Calculated properties

MnScBiFeO6 [R3]; PBEsol (remark: doubtful: the cell and its end members may not have kept one structure); E_mix (ref. MnBi₂FeO₆ and MnSc₂FeO₆, both R3̄) 23.80 meV/atom